Within DD-PBE0, an interstitial O<sub>2</sub> molecule in a-InGaO with In:Ga = 3:1 (void-adjacent site, q = 0 geometry: triplet O<sub>2</sub>, d(O–In) = 2.64 Å, no metal bond on the second O) (remark: a learned potential made the glass; not checked against measurements, and a related check on crystals missed; one site in one model) is found to have an effective correlation energy U_eff of 0.33 eV.
Within HSE06, one N atom replacing one O atom in amorphous In-Ga-Zn oxide (In:Ga:Zn atomic ratio 1:2:1) (local environment of the original O: Ga–O 1.84 and 1.93 Å, In–O 2.10 Å, Zn–O 2.30 Å) (remark: a learned potential made the glass; not checked against measurements, and a related check on crystals missed; a single hole may be bound too weakly; one site in one model) is found to have an effective correlation energy U_eff of -1.18 eV.
Within HSE06, a C vacancy near the interface of SiO2 on 4H-SiC(11-20) (in 4H-SiC, d = 6.8 Å from interface 2, site CN = 4 (Si)) (remark: one site in one model; this method missed its lab check) is found to have a disproportionation energy U_eff for 2 D^q → D^(q+1) + D^(q−1), q = +1 of 0.05 eV, a disproportionation energy U_eff for 2 D^q → D^(q+1) + D^(q−1), q = 0 of 1.19 eV and a disproportionation energy U_eff for 2 D^q → D^(q+1) + D^(q−1), q = -1 of -0.09 eV.
hydrogen interstitial near the heterointerface of an amorphous HfO<sub>2</sub> film on amorphous In<sub>3</sub>GaZn<sub>2</sub>O<sub>8</sub> (0.1 Å from interface 2 in a-HfO<sub>2</sub>, bonded to 1 O for q = +1 and to 1 Hf + 1 In for q = -1) was studied in r2SCAN (remark: one site in one model; its depth differs with its charge; the same calculation in HSE06 missed its lab check), where its disproportionation energy U_eff for 2 D^q → D^(q+1) + D^(q−1), q = 0 equals -3.80 eV.